Simulation summary

With r²SCAN, we obtain for SnCoAs6O18 in No. 1 a largest atomic spin magnetic moment of 2.720 μB.
Calculations on TiHfN2 in No. 123 with rev-vdW-DF2 yield an elastic stiffness coefficient c13 of 112.0 GPa, an elastic stiffness coefficient c33 of 605.7 GPa, an elastic stiffness coefficient c44 of 141.3 GPa, an isotropic Poisson ratio (VRH) of 0.235, a polycrystalline longitudinal sound velocity of 7.165 km/s and a polycrystalline shear wave velocity of 4.217 km/s.
Calculations on Ni3ZnO4 in No. 166 with GGA-PBEsol yield a harmonic mean of the directional hole effective masses of 1.431 m₀ and a largest atomic spin magnetic moment of 1.277 μB.
With GGA-PBEsol, we obtain for Na4H3F in No. 221 (+1% uniaxial strain along [110], other dimensions held) (remark: doubtful) a harmonic mean of the directional hole effective masses of 1.399 m₀.